*SiCl₂I → *SiCl₂ + *I on NiSi₂(111) (Si-terminated)
functional: RPBE//rev-vdW-DF2
remark: not checked against measurements
energy change of the surface reaction, each species adsorbed on its own: -0.08 eV

Ru (P6₃/mmc), alternating A- and B-type close-packed steps on the (0001) surface, vicinal (01-19), 10.5 Å terraces, step height 1 ML, no reconstruction, avg. of 2 alternating steps
functional: r²SCAN+rVV10 on rescaled PBEsol geometries
remark: such dipoles came out smaller than the few measured ones
step-induced dipole moment μ per edge repeat (μ > 0 lowers the work function): 0.204 D

wurtzite ZnO (P6₃mc), Zn-site Mo (MoZn), charge state +4
functional: HSE06 hybrid DFT
minimum molybdenum–oxygen separation r_min: 1.76 angstrom
d(Mo–O) for the 2nd–4th nearest O atoms: 1.77 angstrom

amorphous SiO2 with 4.1 Si-CH3 per nm², O atom (in CO2; bonded to C) of reacted CO2 (turned into C2H3O2 (with CH3 from the slab, on Si)), coverage 0.69 per nm²
functional: r²SCAN on r²SCAN+rVV10 geometries
remark: one small patch, and a learned potential made the glass; other products may be lower
O Bader charge (ground state): -1.20 e
Bader atomic charge q(O) in the core-hole final state, hole charge counted: -0.67 e
screening electrons gained by the adsorbate with the core hole (Bader count, which overstates charge transfer): 0.39

hydrolytic Si–O bond cleavage in the gallium silicate cluster Si(OH)₃-OGa(OH)₂(H₂O) with aqueous H₃O⁺ as the acid, 3 additional explicit water molecules, 1 M etchant, associative mechanism
functional: ωB97M-V/SMD//B3LYP-D4
remark: this method missed its lab check; the metal has fewer neighbors than in many solids, so may react far more easily than its film; the metal may hold too few waters; forms with a further bridge, which can be much lower, were left out
Gibbs free energy barrier at 25 °C (largest rise from the reactants or any preceding minimum): 62.0 kJ mol⁻¹
log10 of the per-bond transition state theory rate in s⁻¹ at 25 °C in 1 M etchant: 1.9

La₇Pd₃ (P6₃mc), geometry optimized at the r²SCAN level
functional: LAK
ρλ along the a axis at constant λ: 38.4 ×10⁻¹⁶ Ω m²
c-axis ρ₀λ figure of merit in the constant-mean-free-path approximation: 22.3 ×10⁻¹⁶ Ω m²
constant-mean-free-path ρλ (harmonic mean over the three principal axes): 31.0 ×10⁻¹⁶ Ω m²

wurtzite AlN, W at an interstitial site (Wᵢ), in the lowest-energy configuration along its migration path
functional: HSE06 hybrid DFT
remark: the supercell may bias an open shell's anisotropy; not checked against measurements
lowest principal value of the force dipole tensor at defect charge q = +2, Fermi level at the top of the valence band (positive when it dilates the crystal): 12.0 eV
median eigenvalue of Pij for q = +2 and EF = Ev (positive = lattice expansion): 22.0 eV
maximum eigenvalue of the elastic dipole tensor Pij for q = +2 and EF = E_VBM (positive = expansive): 27.3 eV

the gas-phase ion-pair formation e⁻ + AlCl3(OH2) → AlCl2(OH2)⁺ + Cl⁻ + e⁻
functional: r²SCAN-D4//ωB97X-D3(BJ)
remark: not checked against measurements
0 K thermochemical threshold energy: 7.99 eV

amorphous phase of In-Ga-Zn-O with 3:1:1 cation stoichiometry, O atom (bonded to 2 Ga and 1 Zn; 3.61 Å from the defect) at an O vacancy (charge 0; the missing O was bonded to 2 In and 2 Zn; nearest metals In at 1.7 Å, Zn at 2.1 Å, In at 2.2 Å, Zn at 2.6 Å and Ga at 3.2 Å)
functional: HSE06 on r²SCAN geometries
remark: such values missed their lab check; a learned potential made the glass
¹⁷O quadrupolar coupling constant C_Q: 5.17 MHz

indium gallium oxide (amorphous, 1 In per 1 Ga), O atom (bonded to 2 In and 2 Ga; 3.06 Å from the defect) at an O vacancy holding one H (charge -1; as H on metal; the missing O was bonded to 1 In and 2 Ga; nearest metals In at 1.5 Å, Ga at 1.7 Å, Ga at 2.7 Å, Ga at 3.5 Å and In at 3.7 Å)
functional: r2SCAN meta-GGA
remark: such values missed their lab check; a learned potential made the glass; metals trap two of the electrons, and in HSE06 such forms are almost never as stable as charge +1
¹⁷O quadrupolar coupling constant C_Q: -2.55 MHz
asymmetry parameter η of the electric field gradient tensor: 0.75

S at the Cu(111)/Al-terminated wurtzite AlN(0001) coincidence interface, 0.72 nm² of interface per solute atom, surface cell ratio 13:9, relative rotation 13.9°, residual AlN strain -2.2% / -2.2%
functional: DFT (PBEsol)
remark: the same calculation in r2SCAN missed its lab check; an idealized interface, with no sites tried inside the AlN; the conductor would break within itself first
solute-induced change in the work of separation per solute atom in the Rice-Wang model, solute on the Cu side after fracture (negative = embrittling): -0.84 eV

SiI₂CH₃_ads → SiICH₃_ads + I_ads on silicon-terminated tetragonal MoSi₂(112)
functional: harmonic transition-state theory on rev-vdW-DF2
remark: this method missed its lab check on barriers
lg(k_fwd/s⁻¹) at 200 °C: 8.3
lg(k_fwd/s⁻¹) at 300 °C: 9.0
lg(k_fwd/s⁻¹) at 400 °C: 9.5
lg(k_rev/s⁻¹) at 300 °C, site-normalised, unit coverages: 5.5